Computed values

- ZrTe₂S₆ [C2/m], under biaxial strain of -2% in the (001) plane: r2SCAN+D3(BJ) wavenumber of the lowest-lying optical phonon at the Brillouin zone centre (negative if imaginary) -36.51 cm⁻¹
- Co4Sb4TeSe3 [R3]: PBEsol formation energy -0.33 eV per atom
- YAg₂In₄ [P4/mmm]: PET-MAD-S 1.6 (machine-learned potential) wavenumber of the lowest-lying optical phonon at the Brillouin zone centre (negative if imaginary) 55.61 cm⁻¹
- FrRbTiCl6 [F-43m], on the lattice of FrCsTiCl6: DD-r2SCANH calculated band gap Eg 5.38 eV
- Ta₂MoN₃ [R32], uniaxial [0001] strain of +1%: WC DOS near EF (about ±0.2 eV) 0.398 states/eV per atom
- HgMg₃Te₃Se [Pm]: r2SCAN formation energy -0.90 eV per atom
- In₃Ga₂P₃As₂ [R3m]: PBEsol mean atomic volume 24.3 A^3/atom
- BaCaAg₄S₄ [C2/m]: r2SCAN formation energy -1.04 eV per atom
- Li₃H₃I₂ClBr₃ [Cm], under biaxial strain of -0.5% in the (001) plane: AM05 calculated band gap Eg 3.93 eV
- Cs₂MgGeCl₆ [Fm-3m]: HSE12 calculated band gap Eg 4.34 eV
- Ti₃Se [Cmcm]: r2SCAN+rVV10 formation energy -0.74 eV per atom
- CaMn₂O₈ [P-3m1]: HSE06+D3 (remark: doubtful: it relaxed to a cell whose proportions differ from the given one's by over 8%; without LO-TO splitting) highest optical phonon frequency at Γ 1094 cm⁻¹
- LiAlI4 [I-4], -0.5% biaxial strain in the (100) plane: Hartree-Fock+SOC wavenumber of the lowest-lying optical phonon at the Brillouin zone centre (negative if imaginary) 23.57 cm⁻¹
- zirconium(IV) molybdate [Pmn2₁], under biaxial strain of +1.6% in the (001) plane: r2SCAN strain energy per atom 2.996 meV/atom, mean biaxial stress (tension positive) 1.553 GPa
- Ba₂ZnH₆ [P-3m1], under biaxial strain of -1.2% in the (0001) plane: DSH calculated band gap Eg 3.31 eV
- HfInSe2 [R-3m]: OFR2 DOS near EF (about ±0.2 eV) 0.451 states/eV per atom, average Fermi velocity 5.490 10⁵ m/s